Task: estimate the ωB97X-D3(BJ) result for the homogeneous gas-phase protolytic reaction between Ti(NH2)3Cl and NH3 producing Ti(NH2)4 and HCl.
Answer: Ti-Cl distance (reacting bond in the first reactant) 2.24 Å, Ti-Cl Mayer bond order (reacting bond in the first reactant) 0.98, Hirshfeld charge on the Ti in the first reactant 0.54 e, H-N distance (reacting bond in the second reactant) 1.01 Å and H-N Mayer bond order (reacting bond in the second reactant) 1.00